Simulation summary

3C-silicon carbide, Ca hopping between interstitial positions, path: the lowest for long-range travel, charge +2; DFT-r2SCAN (remark: a rival form or path lies close; not checked against measurements); migration volume (positive if pressure raises the barrier) 1.0 Å³; minimum ∂E_m/∂ε_biax over orientations, (001) plane, tensile strain positive -20 meV/%; strain derivative of the migration barrier for biaxial strain in the (001) plane (tensile positive), maximum over orientations -17 meV/%; smallest signed change in migration barrier per unit tensile strain over all orientations, uniaxial stress along [110] -126 meV/%; upper limit over orientations of the slope of hopping barrier versus tensile strain, uniaxial loading along [110] 108 meV/%
amorphous mixed oxide of indium, gallium and zinc in the atomic proportions 1:1:4, O atom (bonded to 2 In and 2 Zn at 1.96 to 2.13 Å), pristine, quenched model 1; DFT-r2SCAN (remark: such values missed their lab check; a learned potential made the glass; the sign means little, as η is near 1); NQCC C_Q for ¹⁷O 2.89 MHz; η_Q 0.90
hydrolytic cleavage in water of the germanium–hydrogen bond of germanium modeled as a GeH2(GeH3)–H cluster, adduct-free direct route in pure H₂O, 3 explicit waters in addition to the reactants; LC-ωPBE-D3(BJ)/SMD//B3LYP-D4 (remark: this method missed its lab check; the change with temperature is unreliable; ωB97M-V's barriers for Ge and SiGe are far above those from measured etch rates); per-bond log10 TST rate (rate in s⁻¹) in water alone at T = 80 °C -16.6; per-bond log10 TST rate (rate in s⁻¹) in water alone at T = 160 °C -12.7
Ga2O3 in the amorphous state, O atom (bonded to 3 Ga; 3.78 Å from the defect) at an O vacancy holding one H (charge +1; as H on metal; the missing O was bonded to 3 Ga; nearest metals Ga at 1.8 Å, Ga at 2.0 Å, Ga at 2.9 Å, Ga at 3.0 Å and Ga at 3.4 Å); DFT-r2SCAN (remark: such values missed their lab check; a learned potential made the glass); NQCC C_Q for ¹⁷O 4.47 MHz; η_Q 0.77
wurtzite AlN with Li on 16.7% of the cation sites and V on 16.7% of the cation sites, stress-free, one quasi-random Al32Li8V8N48 cell; r²SCAN+rVV10 (remark: only r2SCAN+rVV10 found the lowest electronic state); cell volume per cation 21.23 Å³; c/a ratio 1.564; mean internal coordinate u 0.3976
shorted capacitor of polar (Pca21) Hf0.5Zr0.5O2 (001) on Ti-ended TiN(111) and under W(110), 8 cation planes thick, ordered alloy, rock-salt TiN and bcc W strained to fit the film, abrupt single-domain model, polarization counted from cubic fluorite, polarized away from the top interface; PBEsol on r²SCAN+rVV10 geometries (remark: not checked against measurements; the film became distorted at an interface); out-of-plane E-field in the film (negative if depolarizing) -4.1 MV/cm
gaseous GeCl3(OSiMe3), name: trichloro(trimethylsiloxy)germane; ωB97M-V without VV10//ωB97X-D3(BJ); total dipole moment 2.04 D
amorphous In-Zn oxide (In:Zn = 1:3), O atom (bonded to 2 In and 2 Zn; 2.90 Å from the defect) at an O vacancy (charge +2; the missing O was bonded to 2 In and 2 Zn; nearest metals In at 1.6 Å, Zn at 2.8 Å, In at 2.8 Å, Zn at 3.2 Å and Zn at 3.2 Å); DFT-r2SCAN (remark: not checked against measurements; a learned potential made the glass; includes a lasting rearrangement of the glass; without the cell's charged background, about 0.2 eV higher per unit of positive charge; with the core hole its sign may differ); initial-state O 1s core-level binding energy shift relative to the O average in the defect-free film 0.33 eV; initial-state O 1s core-level shift (CLS) from the same atom's binding energy in the pristine structure 0.29 eV
SiH3 adsorbed on hydroxylated monoclinic HfO2(-111) with 2.3 × 10¹⁴ terminal and 2.3 × 10¹⁴ bridging OH per cm², molecularly adsorbed at 0.76 per nm²; ωB97M-V//r²SCAN+rVV10 (remark: not checked against measurements); adsorbate binding energy E_b (more negative = stronger binding) -0.97 eV
5-layer stack of MoS2 in AbA CaC AbA CaC AcA stacking, stacking written from the bottom layer up, anion sites capitalized; optB86b-vdW (remark: not checked against measurements); interlayer distance between the facing atomic planes of layers 1 and 2 from the bottom 3.037 angstrom; interlayer distance between the facing atomic planes of layers 2 and 3 from the bottom 3.035 angstrom; interlayer distance between the facing atomic planes of layers 3 and 4 from the bottom 3.035 angstrom; interlayer distance between the facing atomic planes of layers 4 and 5 from the bottom 3.060 angstrom
bare Pt(111) surface, ordered monolayer of the thiol C12H26S (R-SH → RS* + ½ H2, R = dodecyl); r²SCAN+rVV10 on rev-vdW-DF2 geometries (remark: not checked against measurements; a small difference, which magnifies errors); incremental reaction energy per added molecule (3.75 → 4.28 nm⁻², negative if exothermic) -2.1 eV; incremental reaction energy per added molecule (4.28 → 5.00 nm⁻², negative if exothermic) -1.6 eV
an isolated pair of neutral Cd and Bi atoms, lowest electronic state found, classical scattering by the repulsive part of the potential, by centre-of-mass energy; scalar-relativistic r²SCAN (remark: not checked against measurements); momentum-transport cross section for collisions at 100 eV 5.89 Å²; momentum-transport cross section for collisions at 300 eV 3.91 Å²; momentum-transport cross section for collisions at 1000 eV 2.26 Å²; momentum-transport cross section for collisions at 3000 eV 1.27 Å²
interstitial P in the W(110) subsurface, P coverage of 1.8 atoms/nm², most favorable site 2.15 to 4.3 Å beneath the surface; r²SCAN+rVV10 on rescaled rev-vdW-DF2 geometries (remark: the same calculation in rev-vdW-DF2 missed its lab check on pure metals); formation energy of absorbed P from gas-phase PH3 with 3/2 H2(g) as by-product (negative means exothermic) 6.09 eV; relative energy vs. surface P 8.82 eV
H-terminated Si0.5Ge0.5(100)-(2×1) (one H per dimer atom) after adsorption of 19.6 O atoms/nm², in-plane supercell area: 1.23 nm2; r²SCAN+rVV10 (remark: a rebuilt layer, which a real surface needn't reach; from a provisional projection; one random arrangement of the alloy); average ICOHP between added O and its bonded Si neighbors (2 in all, at least one more than 0.6 Å above it) -8.66 eV; average O-Si bond order (ICOBI) for added O bonded to 2 Si (at least one of them more than 0.6 Å above the O) 0.75
the reaction CH3CH2OH* → CH2CH2OH* + H* on Ru(0001) precovered with 1.9 (EtCp) per nm², 1.59 nm² cell; optB88-vdW//rev-vdW-DF2 (remark: not checked against measurements); reaction energy relative to isolated adsorbed species, without coadsorbate interactions -0.06 eV
reaction of WOCl4 with SiH2Cl2 to form WO(SiHCl2)Cl3 and HCl in the gas phase; PW6B95-D3(BJ)//ωB97X-D3(BJ) (ωB97X-V for some structures) (remark: not checked against measurements); activation enthalpy at 298 K relative to the separated reactants on the singlet surface 134.2 kJ mol⁻¹